Calculated properties

Within HISS, a C dangling bond back-bonded to three Si atoms near the interface of SiO2 on the polar (0001) and (000-1) faces of 4H-SiC (0.8 Å into the 4H-SiC from interface 2, the C face, (000-1), of 4H-SiC against SiO2, total charge +1, reaction: C-H + H on an anion → bare C + H2) (remark: one path at one site in one model; the same calculation in HSE06 missed its lab check) is found to have an energy of the initial state relative to the neutral dangling bond alone, H2 in the gas and a hole at the valence edge of 4H-SiC of -3.69 eV, an energy of the transition state relative to the neutral dangling bond alone, H2 in the gas and a hole at the valence edge of 4H-SiC of 0.44 eV and an energy of the final state relative to the neutral dangling bond alone, H2 in the gas and a hole at the valence edge of 4H-SiC of 0.04 eV.